Simulation summary

Mg₄Te₃O (P4̄3m) by r2SCAN0 → volume 25.9 Å³/atom